Computed values

With r2SCAN, we obtain for Sn$_{Mg}$ in periclase (magnesia) (charge state q = 0) an on-site force constant of Sn (in any direction) of 13.7 eV/Å². With r2SCAN, we obtain for Sn$_{Hf}$ in monoclinic hafnium dioxide (space group P2$_1$/c) (charge state q = 0) an on-site force constant of Sn (softest direction) of 20.5 eV/Å², an on-site force constant of Sn (intermediate direction) of 24.3 eV/Å² and an on-site force constant of Sn (stiffest direction) of 26.0 eV/Å².